{"compound": "Ti-O bond breaking by HF2⁻(aq) in TiO2 modeled as a TiF3-OTi(OH)3 cluster", "system": "3 additional explicit waters, etchant concentration 1 mol/L, via initial coordination of the entering group to the metal", "method": "ωB97M-V/C-PCM//B3LYP-D4", "remark": "this method missed its lab check; includes the metal's uptake of water; the metal may hold too few waters; forms with a further bridge, which can be much lower, were left out", "Gibbs energy of the reactant complex relative to the separated reactants (25 °C) [kJ/mol]": -60.1, "Gibbs energy of the first transition state relative to the separated reactants (Ti-F forms and H transfer, 25 °C) [kJ/mol]": -43.2, "Gibbs energy of the first intermediate relative to the separated reactants (with the bond whole and a new group other than water on the metal, 25 °C) [kJ/mol]": -96.0, "Gibbs energy of the second transition state relative to the separated reactants (Ti-F forms and H transfer, 25 °C) [kJ/mol]": -58.9, "Gibbs energy of the second intermediate relative to the separated reactants (with the bond whole and a new group other than water on the metal, 25 °C) [kJ/mol]": -114.6}
{"compound": "the aqueous cleavage of the Si-O bond of Si(OH)3-OH by HF", "system": "6 further explicit waters, etchant at 1 mol/L, associative path", "method": "LC-ωPBE-D3(BJ)/SMD//B3LYP-D4", "remark": "this method missed its lab check", "Gibbs energy of the reactant complex relative to the separated reactants (25 °C) [kJ/mol]": 20.0, "Gibbs energy of the first transition state relative to the separated reactants (Si-F forms, 25 °C) [kJ/mol]": 62.5, "Gibbs energy of the first intermediate relative to the separated reactants (adduct, 25 °C) [kJ/mol]": 42.7, "Gibbs energy of the second intermediate relative to the separated reactants (adduct, 25 °C) [kJ/mol]": 26.8, "Gibbs energy of the third transition state relative to the separated reactants (Si-O breaks, 25 °C) [kJ/mol]": 33.5, "Gibbs energy of the product complex relative to the separated reactants (25 °C) [kJ/mol]": 3.7}
{"compound": "cleavage of the Ge–Ge bond in GeH2(GeH3)-GeH3 (Ge cluster model) by F⁻ in aqueous solution", "system": "1 M etchant, +6 explicit H2O, direct reaction, no adduct formed", "method": "r²SCAN-D4/SMD//B3LYP-D4", "remark": "this method missed its lab check", "Gibbs energy of the reactant complex relative to the separated reactants (25 °C) [kJ/mol]": 22.7, "Gibbs energy of the first intermediate relative to the separated reactants (with the bond broken and a new group on the center, 25 °C) [kJ/mol]": 133.4, "Gibbs energy of the second intermediate relative to the separated reactants (with the bond broken and a new group on the center, 25 °C) [kJ/mol]": 132.0, "Gibbs energy of the third transition state relative to the separated reactants (H transfer, 25 °C) [kJ/mol]": 138.0, "Gibbs energy of the product complex relative to the separated reactants (25 °C) [kJ/mol]": 58.6}
{"compound": "aqueous oxidation of the Si-Si bond of SiHF2-SiH3 (a silicon cluster model) by H2O2 with F⁻", "system": "multi-step oxidation pathway, 3 extra explicit waters, 1 mol L⁻¹ pre-associated etchant", "method": "DLPNO-CCSD(T)/CBS//B3LYP-D4 plus ωB97M-V/SMD solvation", "remark": "this method missed its lab check", "Gibbs energy of the reactant complex relative to the separated reactants (25 °C) [kJ/mol]": 22.1, "Gibbs energy of the first intermediate relative to the separated reactants (adduct, 25 °C) [kJ/mol]": 15.0, "Gibbs energy of the second transition state relative to the separated reactants (3 H transfers, 25 °C) [kJ/mol]": 46.4, "Gibbs energy of the second intermediate relative to the separated reactants (adduct, 25 °C) [kJ/mol]": 9.4, "Gibbs energy of the third transition state relative to the separated reactants (Si-O forms, Si-Si breaks, O-O breaks and 3 H transfers, 25 °C) [kJ/mol]": 35.8, "Gibbs energy of the product complex relative to the separated reactants (25 °C) [kJ/mol]": -579.1}